Simulation summary

| Compound | Symmetry | Case | measured | Theory | Remark | B0 [GPa] |
|---|---|---|---|---|---|---|
| orthorhombic Ga₂NP | Pmn2₁ | - | - | SOGGA11 | - | 121 |
| L12 Ir₃Ti | - | at 2 GPa | - | HISS+SOC | - | 358 |
| cubic TiBaO₃ | Pm3̄m | at 12 GPa | TiBaO3 (cubic perovskite, Pm-3m) at ambient pressure: bulk modulus = 200 GPa | DFT (PBEsol) | - | 232 |
| tetragonal AlIn₂MgCa | I4̄m2 | - | - | MACE-MPA-0 (machine-learned potential) | - | 42 |
| tetragonal AuCrZr₂ | P4/mmm | on the lattice of Zr2MoAu | - | DFT (PBEsol) | - | 122 |
| CsAg2TlSe2 | P-3m1 | - | - | DFT (r2SCAN) | - | 35 |
| Ga4Al3Sb4As3 | R3m | - | - | PET-OMAD-S (machine-learned potential) | - | 54 |
| orthorhombic Rh₃V₂ | Immm | - | - | PET-MAD-S 1.6 (machine-learned potential) | - | 210 |
| orthorhombic TiHf₂GeO₈ | Cmmm | - | - | DFT (PBEsol) | - | 229 |
| triclinic Al₂SSeTe | P1 | P1 order with 62% unlike pairs | - | DFT (PBEsol) | doubtful: it relaxed to a cell whose proportions differ from the given one's by over 8% | 29 |
| trigonal NaKFrSb | P3̄m1 | - | - | hybrid DFT (HSE06) | - | 8 |
| hexagonal Al₆CuZnLa₆Si₄ | P6̄2m | - | - | PET-MAD-S 1.6 (machine-learned potential) | - | 65 |
| monoclinic Sn₂AuSb₃ | Cc | - | - | PET-OMat-S (machine-learned potential) | - | 40 |
| VAu6Zn | P4/mmm | - | - | MACE-MPA-0 (machine-learned potential) | - | 119 |
| tetragonal CSe₂ | P4₂/mnm | - | - | optPBE-vdW | - | 5 |
| monoclinic Sn₃Si₃N₈ | C2 | - | - | PET-OMat-S+D3(BJ) (machine-learned potential) | - | 174 |
| orthorhombic In₆PAs₅ | C222 | - | - | GFN1-xTB (tight binding) | - | 55 |
| trigonal Zr₂O | P3̄m1 | - | - | DFT (PBEsol) | - | 174 |
| LuAl2CNO | R-3m | - | - | MACE-MPA-0+D3(BJ) (machine-learned potential) | - | 189 |
| CdZn3Se2Te2 | Pmm2 | - | - | DFT (r2SCAN) | - | 54 |
| monoclinic Lu₂SSe₂ | C2 | - | - | SevenNet-l3i5 (machine-learned potential) | - | 45 |
| orthorhombic GaPtV | Cmcm | - | - | DFT (PBEsol) | - | 188 |
| Co5Cu | P2/m | - | - | PET-OMat-S (machine-learned potential) | - | 180 |
| cubic Zn₄N | Pm3̄m | - | - | DFT (PBEsol) | - | 99 |
| rhombohedral CdCaPH | R3̄m | - | - | MACE-MPA-0+D3(BJ) (machine-learned potential) | - | 53 |
| tetragonal RuW₂Ta₂ | I4/mmm | - | - | DFT (PBEsol) | - | 282 |
| rhombohedral Cu₅Ir₂ | R3̄m | - | - | PET-OMat-S (machine-learned potential) | - | 182 |
| orthorhombic BiLiK₂ | Cmcm | - | - | DFT (PBEsol) | - | 14 |
| monoclinic SnZnAg₂Se₃Te | Cm | - | - | DFT (PBEsol) | - | 53 |
| hexagonal Bi₂Hf₆As | P6̄2m | - | - | PET-OMat-S (machine-learned potential) | - | 105 |
| orthorhombic Sb₄N₆S | Pnnm | - | - | DFT (PBEsol) | - | 31 |
| tetragonal ZnMg₃N₂O | P4/mmm | - | - | DFT (PBEsol) | - | 126 |